GGA-PBEsol run on K2O3(ClO4) (Pmn21) finished: formation energy = -0.72 eV per atom
HSE run on trigonal Sn3Ge2Br8 (P-3m1) finished: calculated least direct gap = 0.44 eV
r²SCAN run on orthorhombic RbPbBi (C2221) finished: density = 6.82 g/cm³, cohesive energy = 2.34 eV/atom
r²SCAN run on Zr2CS (R-3m) finished: shear modulus = 120 GPa, Young's modulus = 292 GPa
HSE run on orthorhombic Na2NiO2 (Cmc21) finished: calculated least direct gap = 4.05 eV
r2SCAN+rVV10 run on monoclinic Na4Ti11O24 (P21/m) finished: formation energy = -3.15 eV per atom
r2SCAN+rVV10 run on EuSnBi (I41/amd) finished: density = 9.15 g/cm³, energy above competing phases = 49 meV/atom, cohesive energy = 3.48 eV/atom, states at Fermi level = 0.58 per eV per atom
r²SCAN run on ScW2O6 (P42/mnm) finished: density = 8.30 g/cm³, energy above competing phases = 100 meV/atom, cohesive energy = 6.67 eV/atom, states at Fermi level = 0.34 per eV per atom
r²SCAN run on trigonal lithium hexafluorogermanate (P-31m) finished: bulk modulus = 69 GPa
GGA-PBE run on TlY2F7 (C2/m) finished: formation energy = -3.58 eV per atom
r2SCAN+U run on triclinic LiNiMnO4 (P-1) finished: largest atomic moment = 2.58 μB, magnetisation = 0.00 T, lead of parallel spins over the best other order = -27 meV per magnetic atom
r²SCAN run on cubic NaRhAs (P213) finished: volume = 21.9 Å³ per atom
r2SCAN+rVV10 run on monoclinic CoPt3Sn2Se12 (C2/m), NSP calculation finished: density = 7.59 g/cm³, cohesive energy = 3.89 eV/atom, states at Fermi level = 0.294 per eV per atom
r2SCAN+rVV10 run on NaFe2OsO6 (R3) finished: volume = 10.6 Å³ per atom
r²SCAN run on Li4CoFe3O8 (R-3m) finished: largest atomic moment = 3.89 μB, magnetisation = 0.00 T, lead of parallel spins over the best other order = -5.3 meV per magnetic atom
r2SCAN linear response, mean field run on orthorhombic K3Ni2Br4Cl3 (Immm) finished: mean-field Néel temperature by linear response = 582 K